Crystal  Symmetry  System  Functional  Remark  Result
HgAgBrI  P3m1, no. 156  under 3 GPa  PBE+D3(BJ)  doubtful  mean density of states in a window of roughly ±0.4 eV centred on EF 0.510 states/eV per atom
W3ReS8  P-6m2, no. 187  under 4.5 GPa  r²SCAN+rVV10  -  mean density of states in a window of roughly ±0.4 eV centred on EF 0.241 states/eV per atom
NbWAl10  P312, no. 149  +1.5% biaxial strain in (0001), no Poisson relaxation  DFT (LDA)  doubtful  mean density of states in a window of roughly ±0.4 eV centred on EF 0.315 states/eV per atom
HfMoN2  P-6, no. 174  uniaxially strained by +3% along [0001], zero transverse strain  DFT-PBEsol  -  mean density of states in a window of roughly ±0.4 eV centred on EF 0.207 states/eV per atom; energy difference ΔE with respect to the unstrained lattice 17.83 meV/atom; stress along the uniaxial loading direction (positive for tension) 16.32 GPa
LaGdCuO4  I4mm, no. 107  -  DFT-r2SCAN  -  mean density of states in a window of roughly ±0.4 eV centred on EF 0.116 states/eV per atom; spin polarization ratio near the Fermi energy 3.83 %; max. atomic spin moment ms 6.844 μB
Pb2Si6CGe7  P3m1, no. 156  -  DFT-PBE  -  mean density of states in a window of roughly ±0.4 eV centred on EF 0.201 states/eV per atom
Ti3ReS8  Pmm2, no. 25  -  PBE+D3(BJ)  -  mean density of states in a window of roughly ±0.4 eV centred on EF 0.363 states/eV per atom
RuCuCo  P3m1, no. 156  -  rSCAN  -  mean density of states in a window of roughly ±0.4 eV centred on EF 0.847 states/eV per atom; max. atomic spin moment ms 1.873 μB
IrCo2NiSi8  C2/m, no. 12  -  DFT-r2SCAN  -  mean density of states in a window of roughly ±0.4 eV centred on EF 0.254 states/eV per atom
orthorhombic copper germanium selenide  -  -  PW91  -  mean density of states in a window of roughly ±0.4 eV centred on EF 0.188 states/eV per atom
HfCd2  P63/mmc  -  DFT-PBE  -  mean density of states in a window of roughly ±0.4 eV centred on EF 0.958 states/eV per atom
AuCu9Ga2  P3m1  -0.8% biaxial strain in the (0001) plane  AM05  doubtful  mean density of states in a window of roughly ±0.4 eV centred on EF 0.317 states/eV per atom
Ge3N2P2  Pm, no. 6  (001) biaxial strain, ε = +2%  DFT-PBE  -  mean density of states in a window of roughly ±0.4 eV centred on EF 0.157 states/eV per atom; mean biaxial stress (tension positive) 3.185 GPa
Ni5Cu3Al4  P3m1  on the lattice of Ni5Cu3In4  DFT-PBE  -  mean density of states in a window of roughly ±0.4 eV centred on EF 0.595 states/eV per atom
Nb4Co7Cu  P2/m, no. 10  ε_[001] = +1.5%, uniaxial  DFT-r2SCAN  -  mean density of states in a window of roughly ±0.4 eV centred on EF 1.425 states/eV per atom
ZrTa2C3  Immm  -  DFT-PBE  -  mean density of states in a window of roughly ±0.4 eV centred on EF 0.291 states/eV per atom
AuCuSn2  P-31m, no. 162  -  DFT (LDA)  -  mean density of states in a window of roughly ±0.4 eV centred on EF 0.343 states/eV per atom
TaMo2ReS8  Pmm2  -1% biaxial strain in the (010) plane  rev-vdW-DF2  -  mean density of states in a window of roughly ±0.4 eV centred on EF 0.429 states/eV per atom; energy difference ΔE with respect to the unstrained lattice 3.072 meV/atom; mean biaxial stress (tension positive) -2.413 GPa
Mo3TaS8  P-6m2, no. 187  keeping the Mo3VS8 lattice  DFT-PBEsol  doubtful  mean density of states in a window of roughly ±0.4 eV centred on EF 0.174 states/eV per atom
WTi3O8  C2/m  +2.25% biaxial strain in the (010) plane, other dimensions held  DFT-PBE  -  mean density of states in a window of roughly ±0.4 eV centred on EF 0.484 states/eV per atom; spin polarization ratio near the Fermi energy 27.72 %; max. atomic spin moment ms 0.392 μB; energy difference ΔE with respect to the unstrained lattice 14.13 meV/atom; mean biaxial stress (tension positive) 9.070 GPa
TiMo3Se3Te5  P3m1, no. 156  -  optB88-vdW  -  mean density of states in a window of roughly ±0.4 eV centred on EF 0.299 states/eV per atom
HfZrNb2O8  Pmm2, no. 25  (001) biaxial strain, ε = +0.75%  DFT-PBEsol  doubtful: the average over energy may be far from the value at the Fermi level itself, and can even change the other way  mean density of states in a window of roughly ±0.4 eV centred on EF 0.508 states/eV per atom
Nb3TiO8  C222, no. 21  -  WC  -  mean density of states in a window of roughly ±0.4 eV centred on EF 0.358 states/eV per atom
Hf3O  P312, no. 149  keeping the Ti3O lattice  DFT-PBEsol  -  mean density of states in a window of roughly ±0.4 eV centred on EF 0.395 states/eV per atom